Calculated properties

r2SCAN+rVV10 gives Pd$_{4}$Se (100) on top of WC (11-20), fit 2 a work of separation per unit area of 5.00 J/m2, a minimum interfacial distance of 2.22 Å and a work function difference (Pd$_{4}$Se minus WC) of 0.0765 eV.

r2SCAN+rVV10 with HSE06 band edges gives I4/mmm Sr4As2O(001) on P-3m1 La2O3(0001) a ΔE$_{v}$ (Sr$_{4}$As$_{2}$O relative to La$_{2}$O$_{3}$) of 3.02 eV and a ΔE$_{c}$ (Sr$_{4}$As$_{2}$O relative to La$_{2}$O$_{3}$) of -0.506 eV.

r2SCAN+rVV10 with HSE06 band edges gives the Ni$_{2}$Ge (001)/ZnO (11-20) interface (remark: this method failed a lab check: a barrier's change between two metals on one substrate) an n-type Schottky barrier of 0.114 eV and a p-type Schottky barrier of 2.41 eV.

r2SCAN+rVV10 gives AgInO$_{2}$ (01-12) on top of SrTiO$_{3}$ (110) a work of separation per unit area of 1.19 J/m2, a minimum interfacial distance of 1.88 Å and an interface dipole potential of -0.00666 eV.

r2SCAN+rVV10 gives a BiOCl/MgAl$_{2}$S$_{4}$ heterobilayer an E$_{bind}$ of 11.7 meV Å⁻², a d$_{interlayer}$ of 3.41 Å and an interface dipole energy of -0.0239 eV.

r2SCAN meta-GGA gives Mg/InAlP$_{2}$ (001) an interfacial energy γ of -0.109 J/m2.

r2SCAN+rVV10 gives TaC (100) on top of ZrSe$_{2}$ (0001) a minimum interfacial distance of 2.79 Å and an interface dipole potential of -1.50 eV.

r2SCAN+rVV10 predicts that Al (110) on top of LaCuO$_{2}$ (11-20), fit 3 (remark: this method failed a lab check: work of separation) has a work of separation per unit area of 1.43 J/m2.

r2SCAN with HSE06 band edges predicts that La3Hf on amorphous HfO2 (remark: a learned potential made the glass; doubtful) has a p-type Schottky barrier of 4.54 eV.

HSE06 with r2SCAN's spin-orbit shift gives a WS$_{2}$/SnSb$_{2}$Te$_{4}$ heterobilayer a computed band gap of SnSb$_{2}$Te$_{4}$ of 0.585 eV and a computed band gap of WS$_{2}$ of 2.04 eV.

r2SCAN+rVV10 gives Li$_{2}$O (111) on top of Ba$_{3}$V$_{2}$O$_{8}$ (01-15), fit 2 a work of separation per unit area of 0.592 J/m2, a minimum interfacial distance of 1.91 Å and an interface dipole potential of -0.724 eV.

r2SCAN meta-GGA predicts that the lanthanum lead germanide La$_{8}$PbGe$_{5}$ (I-4, #82) has a theoretical density of 6.54 g/cc, a formation energy ΔE$_{cp}$ relative to the most competing phases of 12 meV per atom, a cohesive energy E$_{c}$ of 4.77 eV per atom and a density of states at the Fermi level of 0.03 per eV per atom.

r2SCAN meta-GGA predicts that the hafnium tungsten boride Hf$_{9}$W$_{4}$B (P6$_{3}$/mmc, #194) has a K$_{0}$ of 160 GPa.

r2SCAN+rVV10 predicts that Al (110) on top of Pt$_{5}$Se$_{4}$ (001) has a work of separation per unit area of 1.68 J/m2, a minimum interfacial distance of 2.37 Å and a work function difference (Al minus Pt$_{5}$Se$_{4}$) of -1.16 eV.

r2SCAN+rVV10 gives SnSe (010) [Cmcm] on top of Na$_{3}$P (0001), fit 2 a work of separation per unit area of 0.565 J/m2, a minimum interfacial distance of 2.63 Å and an interface dipole potential of 1.65 eV.

Experimentally, LaB3O6 (C2/c) has a density of 4.2 g/cm³ (single crystal, X-ray density, X-ray diffraction). r2SCAN meta-GGA gives lanthanum metaborate (P2$_{1}$/c, #14) a theoretical density of 4.88 g/cc, a formation energy ΔE$_{cp}$ relative to the most competing phases of 2 meV per atom and a cohesive energy E$_{c}$ of 6.94 eV per atom.

r2SCAN+rVV10 with HSE06 band edges gives Pnma NiSi(001) on R3m MoS2(0001) (remark: this method failed a lab check: a barrier's change between two metals on one substrate) an n-type Schottky barrier of 0.423 eV and a p-type Schottky barrier of 0.988 eV.

r2SCAN+rVV10 gives MgB$_{2}$ (0001) on top of Na$_{2}$O (111) a minimum interfacial distance of 2.64 Å and an interface dipole potential of 2.91 eV.

r2SCAN+rVV10 predicts that Ba$_{2}$ZnN$_{2}$ (001) on top of tetragonal BaTiO$_{3}$ (100) has a work of separation per unit area of 3.03 J/m2, a minimum interfacial distance of 2.04 Å and an interface dipole potential of -3.95 eV.

r2SCAN meta-GGA gives CaCd$_{2}$ intermetallic (Imma, #74) a cell volume per atom of 26.1 Å³/atom.

r2SCAN+rVV10 with HSE06 band edges gives a ZnCN$_{2}$ (100)/Si$_{3}$Ge (210) [diamond structure (310)] heterostructure a ΔE$_{v}$ (ZnCN$_{2}$ relative to Si$_{3}$Ge) of -2.23 eV and a ΔE$_{c}$ (ZnCN$_{2}$ relative to Si$_{3}$Ge) of 1.87 eV.

r2SCAN+rVV10 gives GaAs (110) on top of CuGaSe$_{2}$ (110) a work of separation per unit area of 1.36 J/m2, a minimum interfacial distance of 2.33 Å and an interface dipole potential of -0.120 eV.

r2SCAN+rVV10 predicts that Cu (110) on top of Fe$_{3}$Al$_{2}$Si$_{4}$ (010) has a work of separation per unit area of 3.84 J/m2, a minimum interfacial distance of 2.44 Å and a work function difference (Cu minus Fe$_{3}$Al$_{2}$Si$_{4}$) of 0.475 eV.

r2SCAN+rVV10 predicts that Pm-3m YMg(110) on P63/mmc Ti2AlC(0001), fit 2 has a work of separation per unit area of 2.95 J/m2, a minimum interfacial distance of 3.00 Å and a work function difference (YMg minus Ti$_{2}$AlC) of -1.06 eV.

r2SCAN+rVV10 with HSE06 band edges predicts that P4/nmm InBi(001) on P-4m2 Si3Ge(110) [diamond structure (100)] (remark: this method failed a lab check: a barrier's change between two metals on one substrate) has an n-type Schottky barrier of 0.438 eV and a p-type Schottky barrier of 0.387 eV.

a dielectric-dependent hybrid + spin-orbit coupling predicts that the interface of β-AlIn$_{x}$Ga$_{1-x}$O$_{3}$ (x = 0.25) with β-(Al$_{x}$Ga$_{1-x}$)$_{2}$O$_{3}$ (x = 0.625), strained to β-Al$_{0.75}$In$_{0.25}$GaO$_{3}$ (010) (remark: this method failed a lab check: barrier for holes) has a ΔE$_{v}$ (β-AlIn$_{0.25}$Ga$_{0.75}$O$_{3}$ relative to β-Al$_{1.25}$Ga$_{0.75}$O$_{3}$) of -0.0130 eV.

HSE06 + spin-orbit coupling gives the interface of In$_{0.9375}$Al$_{0.0625}$As$_{0.875}$Sb$_{0.125}$ with In$_{0.3125}$Al$_{0.375}$Ga$_{0.3125}$As$_{0.5}$Sb$_{0.5}$, strained to GaSb (001) a ΔE$_{c}$ (In$_{0.3125}$Al$_{0.375}$Ga$_{0.3125}$As$_{0.5}$Sb$_{0.5}$ relative to In$_{0.9375}$Al$_{0.0625}$As$_{0.875}$Sb$_{0.125}$) of 0.678 eV, a ΔE$_{v}$ (In$_{0.9375}$Al$_{0.0625}$As$_{0.875}$Sb$_{0.125}$ relative to In$_{0.3125}$Al$_{0.375}$Ga$_{0.3125}$As$_{0.5}$Sb$_{0.5}$) of -0.130 eV, a computed band gap of In$_{0.9375}$Al$_{0.0625}$As$_{0.875}$Sb$_{0.125}$ of 0.250 eV and a computed band gap of In$_{0.3125}$Al$_{0.375}$Ga$_{0.3125}$As$_{0.5}$Sb$_{0.5}$ of 0.799 eV.

r2SCAN+rVV10 predicts that P4/nmm SnO(001) on Cmcm Ta3N5(110) has a work of separation per unit area of 0.574 J/m2, a minimum interfacial distance of 2.36 Å and an interface dipole potential of -0.153 eV.

r2SCAN meta-GGA gives YNi$_{2}$Al$_{5}$ intermetallic (Immm, #71) a net spin moment of 0.00 μ_B/atom.

r2SCAN+rVV10 gives K$_{2}$MgH$_{4}$ (001) on top of Ge (100), fit 2 a work of separation per unit area of 0.234 J/m2, a minimum interfacial distance of 3.36 Å and an interface dipole potential of -1.19 eV.

r2SCAN with hybrid band edges gives an amorphous Ti$_{0.8}$Nb$_{0.2}$O$_{2.1}$/GaN stack (remark: a learned potential made the glass; this method failed a lab check: barrier for electrons) a ΔE$_{c}$ (Ti$_{0.8}$Nb$_{0.2}$O$_{2.1}$ relative to GaN) of 0.697 eV.

r2SCAN+rVV10 with HSE06 band edges gives Mo0.25W0.75Se2 on MoSeS a ΔE$_{c}$ (Mo$_{0.25}$W$_{0.75}$Se$_{2}$ relative to MoSeS) of 0.731 eV.